[DFT (PBEsol)] Ru_5 cluster on the clean Ti-terminated TiN(111) surface, most stable horizontal arrangement (remark: includes a change of the slab's own moment; the slab's magnetism may be an artefact): shortest Ru-Ru distance in the cluster = 2.70 angstrom, minimum distance to surface Ti atoms = 2.34 angstrom, net Bader charge of the cluster = -3.99 e, net Hirshfeld spin moment of the cluster = 0.0 μ_B, energy to detach the cluster from the support with its shape held frozen (positive if bound) = 23.17 eV
[HSE06 (relaxed in HSE06)] substitutional nitrogen impurity (N_O) in low-density (5.24 g cm⁻³) amorphous InGaZnO4, site: O, original bonds: O–Ga 1.80 Å, O–Ga 1.87 Å, O–Zn 1.95 Å (remark: a learned potential made the glass; not checked against measurements, and a related check on crystals missed; one site in one model): (+/0) charge transition level below the CBM = 1.49 eV, (0/-) charge transition level below the CBM = 0.59 eV, (+/-) charge transition level above the VBM = 1.35 eV, (+/0) charge transition level above the VBM = 0.89 eV, (0/-) charge transition level above the VBM = 1.80 eV